Task: estimate the r²SCAN+rVV10 result for an Au(Ge) center in Ge4SeS3 (P-1) (chemically ordered alloy, 2i lattice site, coordination shell of 2 S and 1 Se with mean radius 2.48 Å).
Answer: distance from the Au atom to its nearest neighbour, S (charge +1) 2.36 Å, displacement of the Au atom from the lattice site (charge +1) 0.88 Å, distance from the Au atom to its nearest neighbour, S (charge 0) 2.33 Å, displacement of the Au atom from the lattice site (charge 0) 0.88 Å, distance from the Au atom to its nearest neighbour, S (charge -1) 2.30 Å and displacement of the Au atom from the lattice site (charge -1) 1.09 Å